{"compound": "Ba23HgMo8O48", "space_group": "P-1", "method": "r2SCANh", "formation energy per atom [eV per atom]": -2.72}
{"compound": "In2SnO5", "space_group": "C2/c", "system": "(10-1) surface", "method": "DFT-r2SCAN", "IP [eV]": 6.69}
{"compound": "Hf3Zr9O23", "space_group": "P1", "system": "neutral Zr vacancy", "method": "DFT-r2SCAN", "total magnetic moment difference (cell with one vacancy minus perfect cell) [Bohr magnetons]": 0.00}
{"compound": "Cd6GeTe8", "space_group": "Imm2", "method": "r2SCAN+rVV10", "formation energy per atom [eV per atom]": -0.37}
{"compound": "Na2Si(PO4)2", "space_group": "P-3", "method": "DFT-r2SCAN", "G-modulus [GPa]": 50, "modulus of elasticity [GPa]": 123}
{"compound": "Li6GeTe", "space_group": "I41/amd", "method": "r2SCAN+rVV10", "net spin moment [μB/atom]": 0.00}
{"compound": "AcVO4", "space_group": "Pnma", "method": "r2SCAN+rVV10", "ρ [g/cm3]": 6.72, "energy relative to competing phases [meV per atom]": -246, "cohesive energy [eV per atom]": 6.68}
{"compound": "BiGaO3", "space_group": "Pcca", "method": "DFT-HSE06", "theoretical E_gap [eV]": 3.08}
{"compound": "Rb4Nb4SbO6(B2O5)3(BO3)", "space_group": "P1", "method": "DFT-r2SCAN", "G-modulus [GPa]": 21, "modulus of elasticity [GPa]": 52}
{"compound": "NaCu6O8", "space_group": "Fm-3m", "system": "(111) facet, slab: large", "method": "DFT-r2SCAN", "F adsorption energy (r2SCAN) [eV]": 0.27}
{"compound": "Zr4AlC3", "space_group": "P63/mmc", "system": "(10-10) surface", "method": "DFT-r2SCAN", "surface energy per unit area [J/m2]": 1.91}
{"compound": "CsInO2", "space_group": "Pna21", "system": "(210) facet", "method": "DFT-r2SCAN", "remark": "perhaps lowered by a distortion", "surface energy per unit area [J/m2]": 0.71}
{"compound": "GaMo7Si15AsO48", "space_group": "P1", "method": "r2SCAN+U", "remark": "the magnetic order is undecided", "largest atom-resolved magnetic moment [Bohr magnetons]": 1.05, "saturation magnetisation μ_0M_s [T]": 0.03, "lowest energy among non-FM spin configurations, referenced to FM [meV per magnetic atom]": -9}
{"compound": "BaSc2Se4", "space_group": "Cmcm", "method": "DFT-r2SCAN", "ρ [g/cm3]": 4.96, "energy relative to competing phases [meV per atom]": 39, "cohesive energy [eV per atom]": 4.97}
{"compound": "InGa2Se3", "space_group": "P-31m", "method": "vdW-DF3-opt2", "net spin moment [μB/atom]": 0.00}
{"compound": "AgFe(CO3)(SeO3)", "space_group": "R3", "system": "(01-12) surface", "method": "r2SCAN+U", "remark": "may be polar", "surface energy per unit area [J/m2]": 0.36}
{"compound": "CuZn2Ta2N5", "space_group": "Cmc21", "method": "derived from HSE06, and from the study of doping limits (r2SCAN, against HSE06's band edges)", "width of the Fermi-level window between the doping limits [eV]": 0.14}
{"compound": "TaSi2AsP3", "space_group": "Pnma", "method": "DFT-r2SCAN", "largest atom-resolved magnetic moment [Bohr magnetons]": 0.25, "saturation magnetisation μ_0M_s [T]": 0.00, "abs((N_↑ − N_↓)/(N_↑ + N_↓)) at E_F [%]": 0.00, "lowest energy among non-FM spin configurations, referenced to FM [meV per magnetic atom]": -8}
{"compound": "Ti2W3N5", "space_group": "Cm", "method": "DFT-r2SCAN", "volume [Å³/atom]": 9.9}
{"compound": "ordered Mg0.5Cd0.5Te", "space_group": "I-42d", "method": "r2SCAN+rVV10", "net spin moment [μB/atom]": 0.00}
{"compound": "K2Hg", "space_group": "P63/mmc", "system": "(10-12) facet", "method": "r2SCAN+rVV10", "surface energy per unit area [J/m2]": 0.10}
{"compound": "SrPd4O5", "space_group": "I4/m", "method": "DFT-PBEsol", "formation energy per atom [eV per atom]": -0.64}
{"compound": "TaZn2P3", "space_group": "Cmc21", "method": "DFT-r2SCAN", "volume [Å³/atom]": 21.0}
{"compound": "CsZr4N5", "space_group": "R-3m", "method": "r2SCAN+rVV10", "surface energy γ of the lowest-energy face in its most stable termination [J/m2]": 0.24, "electron work function for the energetically most favorable surface orientation and termination [eV]": 2.29}